DFT results

We ran r2SCAN+SOC on Al4Cu2AgIr (space group Cmm2, no. 35) (constrained to the IrCoCu2Al4 lattice) and found that its calculated Eg is 0.00 eV.

When Cu2PtNiSr4P4 (space group Imm2, no. 44) (+2% biaxial strain in (001), no Poisson relaxation) is calculated with r2SCAN+SOC, the calculated Eg is 0.00 eV.